Calculated properties

Within transition-state theory on r2SCAN+rVV10, the reaction Si-O + HBr → Si-Br + H-O of one molecule with one Si-O bond in amorphous SiOCN with 11% H (modelled as Si40O40N18C10H14) (at one 1.64 Å bond picked as typical, with the attacked Si bonded to 2 O and 2 C, and the leaving O to 2 Si at an angle of 120° to the bond) (remark: not checked against measurements; the glass is a bond-switching model; rough, as the saddle's unstable mode wasn't resolved; a higher saddle may lie on the way; no tunnelling or back reaction) is found to have a log10 of the pre-exponential factor in s⁻¹ at 25 °C, including the zero-point contribution of 11.2, a log₁₀ of the elementary-step rate constant in s⁻¹ once the molecule has reached the bond, at 400 °C of 3.1, a log10 of the rate in s⁻¹, normalized per bond, at the equilibrium gas loading for 1 bar and 400 °C of -11.6, a log10 of the pre-exponential factor in s⁻¹ at 400 °C, including the zero-point contribution of 11.8, a log₁₀ of the elementary-step rate constant in s⁻¹ once the molecule has reached the bond, at 900 °C of 7.0 and a log10 of the rate in s⁻¹, normalized per bond, at the equilibrium gas loading for 1 bar and 900 °C of -4.5.
Within harmonic transition-state theory on RPBE//rev-vdW-DF2, the reaction Al(N(CH3)2)* + H* → Al* + HN(CH3)2* on Al/Cu-terminated η2-CuAl(001) (axes b < c < a) (remark: the saddle is only one stage's, and another may be higher; a lower path, on which other bonds change too, may exist; DFT didn't follow the whole path) is found to have a log10 of the forward reaction rate per site in s⁻¹ at unit coverages and 200 °C of 1.7, a log10 of the forward reaction rate per site in s⁻¹ at unit coverages and 300 °C of 3.9, a log10 of the forward reaction rate per site in s⁻¹ at unit coverages and 400 °C of 5.4 and a log10 of the reverse reaction rate per site in s⁻¹ at unit coverages and 300 °C of 5.1.
An O atom (bonded to 2 In and 1 Ga; 3.89 Å from the defect) at an O vacancy with one H 2.6 Å away (charge -1; as H on metal; the missing O was bonded to 3 In; the metals nearest to the vacant site are In at 1.7 Å, In at 1.8 Å, In at 2.3 Å, In at 3.1 Å and Ga at 3.4 Å) in a-InGaZnO (In:Ga:Zn = 2:1:1) was studied in HSE06 on r2SCAN geometries (remark: such values missed their lab check; a learned potential made the glass; it may ionize in a larger cell; metals trap two of the electrons, and in HSE06 such forms are almost never as stable as charge +1), where its oxygen-17 quadrupolar coupling C_Q equals 3.97 MHz.
An O atom (bonded to 2 Ga and 1 Zn; 3.09 Å from the defect) at an O vacancy (charge 0; the missing O was bonded to 2 In, 1 Ga and 1 Zn; nearest metals Zn at 1.6 Å, Ga at 1.7 Å, In at 2.4 Å, In at 2.6 Å and In at 3.5 Å) in a-InGaZnO (In:Ga:Zn = 2:3:1) was studied in HSE06 on r2SCAN geometries (remark: such values missed their lab check; a learned potential made the glass), where its oxygen-17 quadrupolar coupling C_Q equals 4.91 MHz.
The lanthanum–nitrogen complex (LaZr–NO) in monoclinic zirconia (charge +3, spin 1/2, on the O site with 3 Zr at a mean 2.09 Å, about C1 symmetry, nucleus: Zr with 7 O at 2.04 to 2.31 Å, 3.08 Å from the atom with the most spin) was studied in HSE (remark: the isotropic part lacks core polarization), where its ⁹¹Zr anisotropic hyperfine coupling constant b (A∥ = a + 2b) equals -2.39 MHz.
An In atom (neighbours O at 2.14, 2.18, 2.20, 2.21, 2.27 and 2.27 Å; nearest metal Ga at 2.99 Å) in a-InGaZnO (In:Ga:Zn = 3:2:1) (defect-free, quenched sample 7) was studied in HSE06 ΔSCF on r2SCAN geometries (remark: not checked against measurements; a learned potential made the glass), where its In 3d core-level shift (CLS) from the mean In binding energy in the pristine film equals -0.25 eV.
Within r2SCAN+rVV10//rev-vdW-DF2, the reaction CH3CH(CH3)NC(CH2)NCH(CH2)CH2* → CH3C(CH3)NC(CH2)NCH(CH2)CH2* + H* on Ni/Si-terminated NiSi(010) (axes b < a < c) (remark: not checked against measurements) is found to have a reaction energy with each species adsorbed separately of 0.15 eV.
Within GGA-PBEsol, the band of the Si-O stretch of OH bonded to Si (mixed with the antisymmetric Si-O stretch of OH bonded to Si; the higher in wavenumber of 2 such; 3 modes per cell) at the reacting site after the step O-H* + HfCl4 → O-HfCl3* + HCl on α-quartz SiO2(0001) with 9.7 geminal silanols per nm² (1.4 nm² cell) (remark: not checked against measurements; the product may have lower forms; rough, from few k-points) is found to have an infrared intensity per cell, sum of the two in-plane polarizations of 1200 km/mol.
the gas-phase ligand exchange Ni(allyl)Cp + BCl3 = NiClCp + BCl2CH2CHCH2 was studied in r2SCAN-D4//ωB97X-D3(BJ) (remark: not checked against measurements), where its 298 K reaction enthalpy equals 28.5 kJ/mol.
Within r²SCAN, a Ga atom (bonded to 4 O; 3.69 Å from the defect) at an O vacancy holding one H (charge +1; as H on metal; the missing O was bonded to 2 Ga and 1 Zn; nearest metals Ga at 1.7 Å, Zn at 3.0 Å, Ga at 3.0 Å, Ga at 3.2 Å and Ga at 3.5 Å) in amorphous oxide of Ga and Zn in the atomic ratio 2:1 (remark: not checked against measurements; a learned potential made the glass; includes a lasting rearrangement of the glass; without the cell's charged background, about 0.2 eV higher per unit of positive charge; with the core hole its sign may differ) is found to have an initial-state Ga 1s core-level shift (CLS) from the mean Ga binding energy in the defect-free film of 0.09 eV and a ΔE_B(Ga 1s, initial state) with respect to the same site in the defect-free cell of 0.15 eV.
The reaction N-Zr(NMe2)3* + NH3 + NH3 → N-Zr(NH2)(NMe2)2* + HNMe2 + NH3 (co-reactant's ligand exchange; following N-H* + Zr(NMe2)4 → N-Zr(NMe2)3* + HNMe2; the grafted Zr is bonded to one NH and one NH2 of the surface) on β-Si3N4(0001) surface with 6.0 NH2/nm² and 6.0 NH/nm² (1.50 nm² cell) was studied in r2SCAN+rVV10 (remark: includes a rearrangement of the surface), where its zero-point correction to the co-adsorption energy of both molecules before reaction equals 0.18 eV.
Within r2SCAN+rVV10//rev-vdW-DF2, HfH(cyclo[CCHCHCHCH])CpCl adsorbed on Hf/N-terminated HfN(100) (remark: the same calculation in rev-vdW-DF2 missed its lab check) is found to have an E_form using solid Hf and CH4, HCl and H2 gases as references of 5.62 eV.
the wet-etch step in which aqueous OH⁻ with N(CH3)4⁺ cleaves the Ge-Ge bond of GeH(GeH3)(OH)-GeH3 (cluster model of Ge) (3 further explicit waters, etchant at 1 mol/L, its parts already together, associative path) was studied in B3LYP-D4/C-PCM (remark: this method missed its lab check; ωB97M-V's barriers for Ge and SiGe are far above those from measured etch rates), where its rise in G at 25 °C evaluated between the same two points as the ωB97M-V barrier equals 74.3 kJ/mol.
gaseous Au(OH) (name: hydroxogold) was studied in binary-encounter-Bethe (BEB) theory on G0W0 levels//ωB97X-D3(BJ) (remark: not checked against measurements), where its electron-impact total ionization cross section (TICS) at 10 eV equals 0.0119 Å², its electron-impact total ionization cross section (TICS) at 12 eV equals 0.453 Å², its electron-impact total ionization cross section (TICS) at 15 eV equals 1.72 Å², its electron-impact total ionization cross section (TICS) at 20 eV equals 3.76 Å², its electron-impact total ionization cross section (TICS) at 30 eV equals 6.37 Å² and its electron-impact total ionization cross section (TICS) at 50 eV equals 8.52 Å².
Within r2SCAN+rVV10, the reaction Ge-H* + GaMe3 → Ge-Me* + GaHMe2 (ligand's swap with surface hydrogen) on Ge(100)-(2×1):H, one H per surface dimer atom (1.28 nm² cell) is found to have a Ge-C bond length of the newly formed bond in the product of 1.98 angstrom.
a freestanding rutile-type SnO2 (P42/mnm) nanosheet with (100) faces and a thickness of 6 cation layers (2×1 cell, with 2 × (O replaced by 2 F) on each face per 30 Å² cell) was studied in r2SCAN+rVV10 (remark: not checked against measurements), where its bulk-referenced out-of-plane strain between cation planes 1 and 2 (labeled from the surface, two-face average) equals -1.5 %, its bulk-referenced out-of-plane strain between cation planes 2 and 3 (labeled from the surface, two-face average) equals -0.2 % and its bulk-referenced out-of-plane strain between cation planes 3 and 4 (labeled from the surface, two-face average) equals -0.1 %.
the reaction Cu(hfac)(cod)* → Cu(cod)* + hfac* on Al-terminated θ-CuAl2(001) precovered with 1.6 CH3CH(CH2)CH3 per nm² (1.83 nm² cell, cod: 1,5-cyclooctadiene, hfac: hexafluoroacetylacetonate) was studied in optB88-vdW//rev-vdW-DF2 (remark: the same calculation in rev-vdW-DF2 missed its lab check on clean surfaces' barriers; the surface itself rearranges; an adsorbed state may be short-lived; it may split as it lands; the layer has a lower arrangement that the search missed; the layer rearranges into a lower form than its reference; no saddle was found on the path), where its maximum energy along the proposed reaction path, relative to the adsorbed reactant equals 0.00 eV.
Within r2SCAN with HSE06 band edges, interstitial manganese (Mn_i) in cubic yttrium oxide (remark: a lower state may be missing; less sure for a partly filled d or f shell; an unsure finite-size correction; the host's gap may be too narrow) is found to have a (4+/3+) CTL above the VBM of 1.40 eV, a (4+/3+) CTL below the CBM of 4.26 eV, a (3+/2+) CTL above the VBM of 1.91 eV and a (3+/2+) CTL below the CBM of 3.74 eV.
Within ωB97M-V//ωB97X-D3(BJ), gaseous Ni(OH)(hfac)⁻ (anion of: (hexafluoroacetylacetonato)(hydroxo)nickel) is found to have a multiplicity of the most stable spin state of 2.
C2H6 adsorbed on bare Ta(110) (coverage 0.81 per nm², intact) was studied in r2SCAN+rVV10, where its E_def,surf equals 0.08 eV, its adsorbate contribution to the deformation energy equals 0.03 eV, its interaction energy (E_int) of the distorted fragments, adsorbate and surface equals -0.36 eV and its nonlocal correlation contribution to the adsorption energy (dispersion) equals -0.21 eV.
Within rev-vdW-DF2 on r2SCAN+rVV10 geometries, one CH4 molecule on free-standing monolayer h-BN with a 13-atom hole (the three rings about one B) whose 9 rim atoms each carry one H (remark: r2SCAN+rVV10 missed its lab check on the few such cases measured) is found to have an adsorption energy (in its physisorption well on the way out, negative if bound) of -0.179 eV and an adsorption energy (in its physisorption well on the way in, negative if bound) of -0.173 eV.
Within r2SCAN+rVV10, the band of the Mo-O stretch of O bonded to Mo (the lower in wavenumber of 2 such; one mode per cell) at the reacting site after the step O-H* + O-MoO2Cl* → (O)2MoO2* + HCl (earlier: MoO2Cl2 binds at O-H and loses Cl as HCl) on amorphous InGaZnO4 with a surface OH density of 6.9 nm⁻² (1.2 nm² cell) (remark: one small patch, and a learned potential made the glass; the product may have lower forms) is found to have a mean length of the bonds involved in the stretch of 1.731 angstrom and a Cartesian force constant of the bonded pair projected onto the bond axis of 40.7 eV/Å².
Within transition-state theory on r2SCAN+rVV10, the reaction SiH2Cl* → SiH2* + Cl* (decomposition of an adsorbed fragment; the group's Cl moves to a surface Si atom that is three or more bonds from its site, and its Si atom bonds to a surface Si atom that is two bonds from its site) at the two atoms of one dimer (Si-SiH2Cl and Si-Cl) on otherwise clean Si(001)-2×1 with an in-plane strain of −3.0% (2.22 nm² cell) (remark: this method missed its lab check on barriers; a state with two lone dangling bonds may have a lower, spin-polarized form; the reference surface relaxed to a lower form) is found to have a log k (base 10, s⁻¹), 400 °C of 8.6 and a log k (base 10, s⁻¹), 600 °C of 9.3.
the activated complex in the gas-phase protolytic reaction between Hf(CH3O)2(OH)2 and H2O that yields Hf(CH3O)(OH)3 and CH3OH (singlet path) was studied in ωB97X-D3(BJ), where its magnitude of the imaginary vibrational frequency equals 799 cm-1 and its Hirshfeld charge of the first reactant fragment equals 0.03 e.